Calculated properties

| compound | method | shortest adsorbate-to-substrate C–Ir bond distance [Å] | shortest adsorbate-to-substrate C–Al bond distance [Å] | d_max(C-H) within the adsorbate [Å] | d_max(C-C) within the adsorbate [Å] |
|---|---|---|---|---|---|
| CH3CHCH adsorbate on the Al/Ir-terminated IrAl(110) facet | rev-vdW-DF2 | 2.08 | 2.30 | 1.12 | 1.51 |